DFT results

At the DFT (PBEsol) level, ordered Ge$_{0.625}$Si$_{0.375}$ (Pm) shows an E$_{form}$ of 0.0 eV per atom.
At the SevenNet-l3i5 (machine-learned potential) level, HfTiNbAu (P4mm) (remark: doubtful: it relaxed to a cell whose proportions differ from the given one's by over 8%) shows an E$_{form}$ of -0.3 eV per atom.
At the DFT-LDA level, Ba2MgCl6 (P-62m) (remark: doubtful: it includes the strain energy of another functional's geometry) shows an E$_{form}$ of -2.4 eV per atom.
According to r2SCAN+D3(BJ)-ATM, Fr$_2$CsH$_3$ (I4/mmm) has an E$_{form}$ of -0.2 eV per atom.
According to DFT-LDA, Y$_2$O$_3$ (R-3c) (remark: doubtful: it includes the strain energy of another functional's geometry) has an E$_{form}$ of -3.9 eV per atom. Experimentally, Y2O3 (C) has a formation enthalpy of -1905.3 kJ/mol (298 K).
At the r2SCAN+D3(BJ) level, SiTeS$_4$ (P2/m) shows an E$_{form}$ of -0.3 eV per atom.
At the r2SCAN meta-GGA level, Zr$_2$NbIr (Ama2) shows an E$_{form}$ of -0.5 eV per atom.
At the SevenNet-0 (machine-learned potential) level, Sr$_3$CaN$_2$Br$_2$ (R-3m) shows an E$_{form}$ of -1.3 eV per atom.
According to HSE06 hybrid DFT, Pd$_4$SnBi (F-43m) has an E$_{form}$ of -0.2 eV per atom.
According to MS-PBEl, BaRhCoP$_2$ (I-4m2) has an E$_{form}$ of -0.8 eV per atom.
According to PET-OMat-S (machine-learned potential), Sr2Au3Si (R-3m) has an E$_{form}$ of -0.5 eV per atom.
According to AM05, Ni5ZnSe (P4/mmm) has an E$_{form}$ of -0.2 eV per atom.
At the HSE06 hybrid DFT level, CuAlBi (P63mc) shows an E$_{form}$ of 0.1 eV per atom.
According to MACE-MPA-0 (machine-learned potential), Na$_2$TiTeO$_6$ (Fm-3m) has an E$_{form}$ of -2.0 eV per atom.
According to DFT-LDA, Rb$_2$In$_2$PbSn (P4mm) has an E$_{form}$ of -0.3 eV per atom.
At the r2SCAN meta-GGA level, TaNSe (C2/m) shows an E$_{form}$ of -0.8 eV per atom.
According to r2SCAN meta-GGA, Ir$_2$As$_2$TeSe (P2$_1$) has an E$_{form}$ of -0.5 eV per atom.
According to HSE06 hybrid DFT, Ti$_3$Au$_2$NiGaAl$_2$ (Amm2) has an E$_{form}$ of -0.5 eV per atom.
At the DFT (PBEsol) level, Cu$_2$Ga$_2$Ge (P-3m1) shows an E$_{form}$ of 0.0 eV per atom.
At the MACE-MPA-0 (machine-learned potential) level, SrLa$_2$AlO (P4/mmm) shows an E$_{form}$ of -1.3 eV per atom.
According to AM05, LiBaAs (P-6m2) has an E$_{form}$ of -0.9 eV per atom.
According to DFT-LDA, Ru$_2$CuAl (Pmmm) has an E$_{form}$ of -0.1 eV per atom.
According to SevenNet-0 (machine-learned potential), AgAu$_5$In$_2$ (I4/mmm) has an E$_{form}$ of -0.1 eV per atom.
According to HSE06 hybrid DFT, Ca2MoCuN2 (Pmmm) (remark: doubtful: it includes the strain energy of another functional's geometry) has an E$_{form}$ of -0.2 eV per atom.